- V6C3N2 in C2/m, fixed Ti6C3N2 cell: r2SCAN mean nearest-neighbour distance 1.983 angstrom, average of the 5 shortest interatomic distances from the V site 2.113 angstrom
- TlAt (thallium(I) astatide) in Fm-3m: SOGGA linear birefringence (e-ray index minus o-ray index) 0.000